Computed values

Ag3Mo3O9(AsO4) (R-3m)
functional: DFT-HSE06
volume per atom: 17.9 Å³/atom

ordered Ag2Te0.5Se2.5 (I4/m)
functional: r2SCAN+rVV10
heat of formation: -0.09 eV/atom

MnFe6Ge (Cmmm), (010) surface
functional: DFT-r2SCAN
surface energy: 2.29 J/m^2

Hg8In(110) surface (C2/m)
functional: r2SCAN+rVV10
surface energy: 0.47 J/m^2

Y4AsTe3 (Cmmm)
functional: DFT-r2SCAN
heat of formation: -1.64 eV/atom

In6IrO12 (R-3)
functional: an independent-particle absorption spectrum (r2SCAN, shifted to HSE06's gap)
remark: by direct transitions alone, 0.07 eV above the indirect gap
photon energy at α = 1 × 10⁴ cm⁻¹: 1.95 eV

Sr4Bi2O (I4mm)
functional: DFT-r2SCAN
calculated direct band gap: 1.43 eV

La2O2(O2) (C2/m)
functional: DFT-r2SCAN
volume per atom: 15.5 Å³/atom